PET-OMat-S (machine-learned potential) run on CuIn4AlTe8 (P-42m) finished: modulus of rigidity (Hill average) = 13.44 GPa, Young's modulus (Voigt–Reuss–Hill average) = 33.77 GPa, elastic constant C11 = 34.32 GPa, elastic constant C12 = 16.25 GPa, elastic constant C13 = 18.23 GPa, elastic constant C33 = 33.81 GPa
r2SCAN meta-GGA run on MoCu3Se4 (P-43m) (remark: doubtful: the cells may be in different spin or electronic states, so their differences needn't come from the stated change) finished: modulus of rigidity (Hill average) = 13.50 GPa, Young's modulus (Voigt–Reuss–Hill average) = 36.01 GPa, elastic constant C11 = 46.83 GPa, elastic constant C12 = 30.74 GPa